Calculated properties

optB88-vdW run on Ta₂NbW₃C₅ (tantalum niobium tungsten carbide) [P1, triclinic] finished: cell volume per atom = 11.7 Å³ per atom
r²SCAN run on trigonal lithium niobate (112̄0) surface, t_film = 10.4 Å finished: surface energy σ = 1.20 J m-2
PBEsol run on Co₂Ta₃Nb₃S₁₂ (cobalt tantalum niobium sulfide) [P321, trigonal] finished: enthalpy of formation = -1.12 eV/atom
PBEsol run on intermetallic RuIrZnSn [P4mm, tetragonal] finished: Debye temperature ΘD from the average sound velocity = 347.2 K
PBEsol run on MgCd₂PAs (112̄0) surface [P3m1, trigonal], t_film = 4.2 Å finished: average nearest-neighbor distance = 2.597 Å, slab thickness between the outermost nuclei = 2.908 Å, minimum distance between any two atoms = 2.550 Å
PBEsol run on Sc₂GaN₃ (scandium gallium nitride) [I4/mmm, tetragonal], (001) face, t_film = 6.6 Å finished: surface energy σ = 1.09 J m-2
SevenNet-0+D3(BJ) (machine-learned potential) run on ScInAl2O6 [P-3m1], Ge substituting for Al, 1 in 6 finished: substitution energy = 4.47 eV
PBEsol run on ordered W₀.₆Mo₀.₄ [I4/mmm, tetragonal], Mo_W× center (next to 8 W), cell size N_atoms = 25 (remark: doubtful) finished: density of electronic states g(E) within roughly 0.4 eV on either side of the Fermi level = 0.533 states/eV per atom
HSE03 run on GeSi₂ [Cm, monoclinic], V_Si× center (site 2 of 8), cell size N_atoms = 36 (remark: doubtful: the moment doesn't fit the electron count, so bands are partly filled on this k-mesh) finished: calculated energy gap between occupied and unoccupied states = 0.000 eV, net spin magnetisation per cell = 0.504 μB, maximum local spin moment = 0.152 μB
rev-vdW-DF2 run on GeBiSbSe₄ [R3m, rhombohedral] finished: cell volume per atom = 26.6 Å³ per atom
r²SCAN run on Cd₃SnTe₄ (cadmium tin telluride) [P4/mmm, tetragonal], Sb_Sn center, substitution level 1/4 (remark: doubtful) finished: density of electronic states g(E) within roughly 0.4 eV on either side of the Fermi level = 0.154 states/eV per atom
MACE-MPA-0+D3(BJ) (machine-learned potential) run on ordered AlAs₀.₇₅Sb₀.₂₅ [Cm, monoclinic] finished: cell volume per atom = 24.0 Å³ per atom
PBEsol run on AuCuFe2Bi2 [P-4m2], (001) surface, 7.6 Å film finished: work function φ = 3.76 eV
PBE run on FeB [Cmcm], (001) surface, 5.9 Å film finished: total magnetic moment per atom = 0.71 Bohr magnetons per atom
PBE run on ordered HfSe₀.₇₅Te₁.₂₅ [P3m1, trigonal], P_Se center (site 3 of 3), 16.7% P-doped finished: density of electronic states g(E) within roughly 0.4 eV on either side of the Fermi level = 0.299 states/eV per atom
MACE-MPA-0 (machine-learned potential) run on tetragonal SrHfO3 [I4/mcm] finished: cell volume per atom = 13.9 Å³ per atom
LDA run on wurtzite indium antimonide (112̄0) surface [P6₃mc, hexagonal], t_film = 7.0 Å finished: VBM depth below vacuum = 5.09 eV [measured: InSb (F-43m): ionisation energy = 4.77 eV (photothreshold)]
HSE06@PBE run on potassium lutetium sulfide (112̄0) surface [R3̄m, rhombohedral], t_film = 6.0 Å finished: electron affinity = 1.95 eV
PBEsol run on intermetallic CoFe (112̄0) surface [P6̄m2, hexagonal], t_film = 8.7 Å (remark: doubtful: it includes the strain energy of another functional's geometry) finished: surface energy σ = 2.53 J m-2
HSE06@PBE run on MgZnO2 [R-3m], (10-10) surface, 4.4 Å film finished: VBM depth below vacuum = 5.65 eV
LDA run on intermetallic Fe₃NiAu₄ [P2/m, monoclinic] finished: enthalpy of formation = 0.20 eV/atom
r²SCAN run on B2 NiMn [Pm-3m], (110) surface, 8.3 Å film (remark: doubtful: it includes the strain energy of another functional's geometry) finished: surface energy σ = 2.03 J m-2
PBE+D3(BJ) run on beta-silicon nitride finished: calculated smallest valence-to-conduction band gap at the same k-point = 4.477 eV [measured: Si3N4 (γ, spinel, Fd-3m): band gap = 5.05 eV (direct)]
PBE0@PBE run on GeZrO₄ [P4/nbm, tetragonal] finished: calculated band gap Eg = 6.28 eV
rev-vdW-DF2 run on CuAlSe2 [Amm2], Si substituting for Al, 1 in 9 finished: density of electronic states g(E) within roughly 0.4 eV on either side of the Fermi level = 0.216 states/eV per atom
r²SCAN run on stishovite (silica), P_O center, substitution level 1/16 finished: net spin magnetisation per cell = 0.999 μB, maximum local spin moment = 0.440 μB
PBE run on Be₃HgS₂Se₂ (112̄0) surface [R3m, rhombohedral], t_film = 7.3 Å finished: electron affinity = 3.58 eV
PBE run on ordered InSb₀.₇₅As₀.₂₅ [P4̄3m, cubic], Sn_In center, 6.25% Sn-doped finished: calculated energy gap between occupied and unoccupied states = 0.000 eV
PBE+D3(BJ) run on Mg2SSe [P3m1], (11-20) surface, 10.3 Å film (remark: doubtful: it includes the strain energy of another functional's geometry) finished: surface energy σ = 0.70 J m-2
HSE06@PBE run on bismuth oxybromide [Pnma, orthorhombic] finished: calculated band gap Eg = 3.63 eV [measured: BiOBr (P4/nmm): band gap = 2.87 eV]
PBE run on InCu₃O₂ (indium copper oxide) [P2, monoclinic], (100) face, t_film = 9.1 Å finished: work function φ = 3.94 eV
PET-OMAD-S (machine-learned potential) run on intermetallic ScPdZnAl [F4̄3m, cubic] finished: Hill shear modulus = 35.86 GPa, isotropic Young's modulus in the Voigt–Reuss–Hill (VRH) scheme = 97.24 GPa, elastic tensor component C11 = 133.2 GPa, elastic tensor component C12 = 102.1 GPa, elastic tensor component C44 = 62.15 GPa, isotropic Poisson ratio (VRH) = 0.356